Crystal, Case, Theory, Remark, (+/-) charge transition level below the CBM [eV]
nitrogen substituting for oxygen in amorphous InGaZnO₄, "original O-site coordination: 1 Zn + 3 In at 1.91, 2.09, 2.18 and 2.27 Å, respectively", r2SCAN, "a learned potential made the glass; not checked against measurements, and a related check on crystals missed; the RPA puts such levels lower in energy; one site in one model", 1.28